First-principles data

| Formula | Symmetry | System | Functional | Remark | Result |
|---|---|---|---|---|---|
| atomic O adsorbed on Si-terminated hexagonal MoSi2(10-11) | - | - | optB88-vdW//rev-vdW-DF2 | the same calculation in rev-vdW-DF2 missed its lab check | E_f (vs. H₂O(g), H₂(g)) -1.11 eV |
| wurtzite Zn₀.₆₇Mg₀.₃₃O with 4.17% uncompensated vacancies on the oxygen sublattice | - | zero stress, one Zn₃₂Mg₁₆O₄₆ special quasirandom structure (SQS), single-domain | r²SCAN | the same calculation in r2SCAN+rVV10 missed its lab check | piezoelectric tensor component d33 14.1 pm/V; piezoelectric tensor component d31 -6.1 pm/V; piezoelectric tensor component d15 -8.4 pm/V; effective piezoelectric coefficient d33,f of a clamped film along c 7.56 pm/V |
| the gas-phase dissociation SiCl2(thf) → SiCl2 + THF | - | thf: tetrahydrofuran | B2GP-PLYP-D3(BJ)//ωB97X-D3(BJ) | not checked against measurements | bond dissociation energy at 0 K 0.84 eV |
| MoCp(NH) adsorbed on Mo/N-terminated β-Mo2N(001) | - | - | rev-vdW-DF2 | this method missed its lab check | formation energy relative to Mo(s), CH₄(g), NH₃(g) and H₂(g) 3.71 eV |
| Ta replacing Al at the (101)[010] STGB in θ-CuAl₂ | - | solute replacing Al at 2.4 Å from the GB plane, coverage of 1 atom per 0.92 nm² | r²SCAN | not checked against measurements; a lower structure of the clean boundary exists | bulk-to-segregation-site energy difference for the solute, substitutional in bulk CuAl₂ as reference (negative = exothermic segregation) -0.06 eV |
| reaction 2 RhH(PF3)4(g) + 9 Al(CH3)3(g) + 7/2 H2(g) → Rh2Al9(s) + 8 PF3(g) + 18 CH3(g) + 9 CH4(g) | - | - | rev-vdW-DF2 | this method missed its lab check, putting depositions too far uphill | ΔE_elec of reaction 24.46 eV; thermodynamic driving force as ΔG of reaction at 200 °C, each gas at 1 bar 10.70 eV; thermodynamic driving force as ΔG of reaction at 300 °C, each gas at 1 bar 8.10 eV; thermodynamic driving force as ΔG of reaction at 400 °C, each gas at 1 bar 5.58 eV |
| amorphous InGaZnO4 of low density (4.75 g/cm³) | - | Ga atom (bonded to 4 O at 1.80 to 1.88 Å) (the lower in coupling of 2 such), defect-free, quenched sample 4 | LAK on r2SCAN geometries | such values missed their lab check; a learned potential made the glass | nuclear quadrupole coupling constant C_Q of ⁷¹Ga -18.3 MHz |
| Sn_Ru at the Σ3 (112)[1-10] STGB in CsCl-type RuAl | - | solute replacing Ru at 1.3 Å from the GB plane, coverage of 1 atom per 0.87 nm² | r²SCAN | not checked against measurements; the host has moments that may be an artifact | bulk-to-segregation-site energy difference for the solute, substitutional in bulk RuAl as reference (negative = exothermic segregation) -0.60 eV |
| gaseous BBr2(SH)⁺ | - | doublet, cation of: dibromo(sulfanyl)borane | ωB97X-D3(BJ) | - | zero point energy (ZPE) 0.395 eV; lowest harmonic vibrational frequency 132 cm⁻¹; highest normal-mode frequency (harmonic) 2678 cm⁻¹ |
| 3C-SiC | F-43m | In on Si's site, charge -1, no free-carrier scattering | PBEsol (partly with r2SCAN force constants) + T-matrix and Boltzmann transport | the same calculation in r2SCAN missed its lab check on dopants that give free carriers; the defect's scattering is probably a little low; may not be converged in the phonon mesh; from a small supercell, whose images affect the defect strongly | lattice thermal conductivity (LTC) with 1 × 10^17 defects/cm^3 at room temperature 477 W m⁻¹ K⁻¹; lattice thermal conductivity at room temperature for a defect concentration of 1 × 10¹⁸ cm⁻³ 447 W m⁻¹ K⁻¹; lattice thermal conductivity at room temperature for a defect concentration of 1 × 10¹⁹ cm⁻³ 355 W m⁻¹ K⁻¹; phononic thermal conductivity at room temperature with 1 × 10²⁰ defects per cubic centimeter 193 W m⁻¹ K⁻¹ |
| a-InGaZnO (In:Ga:Zn = 2:3:1) | - | In atom (neighbours O at 2.08, 2.11, 2.12, 2.13 and 2.20 Å; nearest metal Zn at 3.06 Å; 3.22 Å from the defect) at an O vacancy (charge +1; the missing O was bonded to 1 In and 2 Ga; nearest metals Ga at 1.9 Å, In at 2.6 Å, Ga at 2.8 Å, In at 3.2 Å and Ga at 3.5 Å) | HSE06 on r2SCAN geometries | not checked against measurements; a learned potential made the glass; it may ionize in a larger cell; this method's Ga and In couplings were 30 to 70% too small in two measured radicals; the isotropic part lacks core polarization; this form is never the stable one in HSE06 | a_iso(¹¹⁵In) 131 MHz; principal ¹¹⁵In hyperfine coupling constant of least magnitude 130 MHz; ¹¹⁵In HFCC (intermediate-magnitude principal component) 130 MHz; principal value of A(¹¹⁵In) with the largest magnitude 131 MHz |
| reaction intermediate for cleavage of the In–O bond in In(OH)₂(H₂O)-OIn(OH)₂(H₂O) (In₂O₃ cluster model) by NH₃ in aqueous solution | - | 3 further explicit waters, etchant at 1 mol/L, a path on which the metal first binds the new group; at this point: with the bond whole and a new group other than water on the metal | ωB97M-V/SMD//B3LYP-D4 | - | Wiberg bond index of the In–O bond to the leaving group 0.35; IAO partial charge of the central In 1.56 e; IAO atomic charge on the departing O atom -0.91 e; Wiberg bond index of the newly formed In–N bond 0.33 |
| the aqueous cleavage of the Si-Si bond of Si(OH)3-SiH3 (a cluster model of silicon) by water | - | 3 further explicit waters, in pure water, associative path | LC-ωPBE-D3(BJ)/SMD//B3LYP-D4 | this method missed its lab check | G(reactant complex) − G(separated reactants) at 25 °C 14.8 kJ mol⁻¹; Gibbs free energy of the first transition state (Si-O bond formation) relative to the separated reactants at 25 °C 57.9 kJ mol⁻¹; free energy of intermediate 1 (adduct) at 25 °C with respect to the separated reactants 48.6 kJ mol⁻¹; ΔG‡ measured from the separated reactants at 25 °C (TS2: Si–Si scission and H transfer) 112.4 kJ mol⁻¹; second-intermediate free energy referenced to the free reactants (bond broken, entering group bonded to the centre, 25 °C) 85.1 kJ mol⁻¹; free energy of the third transition state (3 hydrogen transfers) relative to the isolated reactants at 25 °C 85.1 kJ mol⁻¹ |
| loss of one O atom from adsorbed NCCHO to the Cu(111) surface, leaving CHCN* and O* | - | - | RPBE//rev-vdW-DF2 | the reactant is unbound in this method, so this means little | activation energy (Ea) relative to the adsorbed reactant state 1.45 eV |
| gas-phase reaction Hf(CH3O)3Cp + cyclo[NHSiH2NHSiH2] → Hf(cyclo[NSiH2NHSiH2])(CH3O)3 + CpH | - | second reactant: a molecular model of a silazane ring of two Si; surface modeled: silicon nitride | ωB97X-D3(BJ) | a structure keeps a stray imaginary mode | ΔS of reaction at 1 bar and 298 K 28.1 J/(mol K); reaction zero-point energy change ΔE_ZPE -3.7 kJ mol⁻¹ |
| bare (0001)-oriented cobalt surface | - | Cl atom (bonded to Mo, and to 2 Co of the surface) of intact adsorbed MoO2Cl2, coverage 1.19 × 10¹⁴ cm⁻² | RPBE ΔSCF on r2SCAN+rVV10 geometries | its lab check passed, but had no case like this; partly dissociated, with a bond stretched by over 18%; at best metastable, as a reacted form is lower | Cl 2p3/2 binding energy (referenced to the Fermi level, calibrated to one measured line) 198.71 eV |
| a-InGaZnO (In:Ga:Zn = 4:1:1) | - | O atom (bonded to 3 In and 1 Zn; 3.05 Å from the defect) at an O vacancy (charge +2; the missing O was bonded to 4 In; nearest metals In at 2.3 Å, In at 2.3 Å, In at 2.5 Å, In at 2.6 Å and Ga at 3.7 Å) | r²SCAN | such values missed their lab check; a learned potential made the glass | nuclear quadrupole coupling constant C_Q of ¹⁷O 3.50 MHz; asymmetry parameter of the nuclear quadrupole interaction 0.46 |
| the first intermediate in the aqueous cleavage of the Si-O bond of Si(NHSiH3)2(OH)-OSiH3 (a cluster model of silicon oxynitride) by HF with H3O⁺ | - | 3 further explicit waters, etchant at 1 mol/L, its parts already together, associative path; at this point: adduct | ωB97M-V/SMD//B3LYP-D4 | - | Wiberg bond index of the Si–O bond to the leaving group 0.67; IAO partial charge of the central Si 1.84 e; IAO atomic charge on the departing O atom -1.01 e; Wiberg bond index of the newly formed Si–F bond 0.47 |
| the gas-phase reaction AlBr2I → AlBr2 + I | - | - | r2SCAN-D4//PBE0-D3(BJ) | not checked against measurements | enthalpy of reaction at 298 K 316.1 kJ mol⁻¹ |
| tetragonal Au₂Ca₂Pb | #127 | r2SCAN-relaxed structure | HSE06 | - | a-axis ρ₀λ figure of merit in the constant-mean-free-path approximation 19.6 ×10⁻¹⁶ Ω m²; ρ₀λ product along c (constant mean free path approximation) 11.8 ×10⁻¹⁶ Ω m²; resistivity times electron mean free path (same λ for all states, from the directional mean of the conductivity) 16.1 ×10⁻¹⁶ Ω m² |
| V_O near the a-SiO₂/β-Ga₂O₃(-201) interface | - | 1.0 Å into the β-Ga2O3 from interface 1, total charge 0, reaction: the O vacancy + H2 → 2 H on its cations | r2SCAN+rVV10 | one path at one site in one model; a lower spin state wasn't relaxed; not checked against measurements | total-energy change from initial to final state -3.46 eV |
| cubic Al₃Zr | #221 | aluminum interstitial (Alᵢ), two Al atoms sharing one Al site, pair axis roughly ∥ ⟨001⟩ | r2SCAN + dilute-defect thermodynamics with r2SCAN vibrations | not checked against measurements | log₁₀ of the thermal-equilibrium defect concentration per lattice site at 400 °C at exact stoichiometry -23.4; base-10 logarithm of the equilibrium number of defects per lattice site at 400 °C in off-stoichiometric material with 0.2 at.% excess aluminum -22.3; base-10 logarithm of the equilibrium number of defects per lattice site at 400 °C in off-stoichiometric material with 0.2 at.% excess zirconium -24.5 |
| MeOH adsorbed on amorphous SiO2 with 4.1 OH per nm² | - | coverage 0.69 per nm², intact | ωB97M-V//r2SCAN+rVV10 | the same calculation in r2SCAN+rVV10 missed its lab check; one small patch, and a learned potential made the glass; the surface is metastable, as it has a lower form | adsorption energy E_ads (negative = exothermic) -0.85 eV |
| H interstitial defect near the Al₂O₃–Al₀.₂₅Ga₀.₇₅N(0001) interface | - | 1.4 Å into the amorphous Al2O3 from interface 1, the Ga face, (0001), of Al0.25Ga0.75N against Al2O3, bonded to 1 H at charge +1, bonded to 1 Al + 1 Ga at charge -1 | TASK | one site in one model; a metastable level in HSE06; the defect moves or rebonds away from this site; its depth differs with its charge; the same calculation in HSE06 missed its lab check | ε(0/-1) − E_VBM, Al₀.₂₅Ga₀.₇₅N 2.25 eV |